{"formula": "RuOF4_ads + Si(CH3)3_ads → RuOF3_ads + SiF(CH3)3_ads over Ru(0001)", "xc": "rev-vdW-DF2", "remark": "this method puts whole depositions too far uphill", "reaction energy at infinite separation of the adsorbed species [eV]": -0.67}
{"formula": "the reaction acac* → CH3C(CH)O* + CH3CO* on Mo(110)", "case": "acac: acetylacetonate", "xc": "rev-vdW-DF2", "remark": "not checked against measurements", "reaction energy at infinite separation of the adsorbed species [eV]": -0.40}